First-principles data

Q: What does MGGAC give for a (100)-oriented Np2Pd2In surface in P4/mbm (slab thickness = 7.5 Å) (remark: not the ground state)?
A: The net moment is 1.73 μB per atom.

Q: What does LDA give for the (110) surface of ScHfCo2 in P4/mmm (6.6 Å film)?
A: The net moment is 0.00 μB per atom.

Task: estimate the r2SCAN+rVV10 result for a 2D slab of NbCo2Te3 in P21/m (1-layer).
Answer: net moment 0.42 μB per atom

Q: What does HSE12s give for the (101) surface of CaFe2Si2 in I4/mmm (7.2 Å film)?
A: The net moment is 1.02 μB per atom.

Task: estimate the HSE result for the (100) surface of Cu2FeSnS4 in I-42m (13.5 Å film) (remark: not the ground state).
Answer: net moment 0.50 μB per atom

Q: What does GGA-PBEsol give for a (11-20) film of CsReCl6 (about 14 Å thick (on the ordered crystal's own axes), with F for the outermost Cl)?
A: The net moment is 0.25 μB per atom.

Q: What does HSE give for the (010) surface of ErSeO3Cl in Pnma (3.5 Å film)?
A: The net moment is 0.50 μB per atom.

Q: What does r²SCAN give for MnFe7 in Cmmm?
A: The net moment is 2.80 μB per atom.

Q: What does v2-sregTM give for the (100) surface of TaFePt2 in I4/mmm (3.8 Å film)?
A: The net moment is 0.60 μB per atom.

Q: What does r²SCAN give for V2MnSn5Si in C2 (remark: doubtful)?
A: The net moment is 0.12 μB per atom.

Q: What does GGA-PBEsol give for the (001) surface of GdTiO3 in Pnma (10.7 Å film)?
A: The net moment is 1.41 μB per atom.

Task: estimate the r²SCAN result for Y3IrO7 in C2221 (remark: not the ground state).
Answer: net moment 0.18 μB per atom

Q: What does r2SCAN+rVV10 give for Co3Ni3Cu in P63/m?
A: The net moment is 1.14 μB per atom.

Task: estimate the GGA-PBEsol result for Fe8Al2Si in C2/m.
Answer: net moment 0.97 μB per atom

Task: estimate the GGA-PBEsol result for NdCo2As2 in I4/mmm.
Answer: net moment 0.96 μB per atom

Task: estimate the HISS result for a (10-10)-oriented GdNiAl surface in P-62m (slab thickness = 11.8 Å).
Answer: net moment 2.51 μB per atom

Q: What does r²SCAN give for a (010)-oriented FeBi2F8 surface in C2/m (slab thickness = 7.3 Å)?
A: The net moment is 0.36 μB per atom.

Q: What does HSE give for a (100)-oriented La2Cr2CSi2 surface in I4/mmm (slab thickness = 6.0 Å)?
A: The net moment is 0.98 μB per atom.

Q: What does r²SCAN give for a film with its surfaces parallel to the (100) planes of Co3PtNi2 (~11 Å thick, indexed on the ordered crystal's axes)?
A: The net moment is 1.25 μB per atom.

Task: estimate the BEEF-vdW result for a film with its surfaces parallel to the (100) planes of CdCoOS (thickness t ≈ 11 Å (ordered-cell indices), Pb substitution at the outermost Cd sites) (remark: doubtful: the cells may differ in a second way, such as a distortion that only some of them made, so their differences needn't come from the stated change).
Answer: net moment 0.48 μB per atom

Task: estimate the HSE12 result for the (100) surface of NaNiO2 in Pmmn (4.2 Å film).
Answer: net moment 0.58 μB per atom

Q: What does PBEsol+SOC give for Rh4Co in I4/m?
A: The net moment is 0.43 μB per atom.

Task: estimate the GGA-PBEsol result for Mg4NiO5 in C2/m.
Answer: net moment 0.20 μB per atom

Q: What does LDA+U give for AuCoF6 in P-1?
A: The net moment is 0.50 μB per atom.

Task: estimate the HSEsol result for a (100)-oriented ScMnRuSi2 surface in I-4m2 (slab thickness = 5.8 Å).
Answer: net moment 0.67 μB per atom

Task: estimate the r²SCAN result for a (001)-oriented MnCo5Ga6 surface in Immm (slab thickness = 18.0 Å).
Answer: net moment 0.62 μB per atom

Q: What does GGA-PBEsol give for Fe5Co2 in R-3m?
A: The net moment is 2.30 μB per atom.

Q: What does vdW-DF2 give for the (100) surface of MnNi3 in I4/mmm (7.0 Å film) (remark: not the ground state)?
A: The net moment is 1.29 μB per atom.

Q: What does r²SCAN give for a (110)-oriented Sc2CrF8 surface in C2/m (slab thickness = 10.2 Å)?
A: The net moment is 0.36 μB per atom.

Task: estimate the r²SCAN result for CuCrSnSe4 in Imma.
Answer: net moment 0.43 μB per atom

Task: estimate the PBEsol+SOC result for a (100)-oriented CeCuOTe surface in P4/nmm (slab thickness = 8.1 Å).
Answer: net moment 0.24 μB per atom

Task: estimate the MS0 result for a (11-20)-oriented SrCrF6 surface in R-3m (slab thickness = 7.1 Å).
Answer: net moment 0.25 μB per atom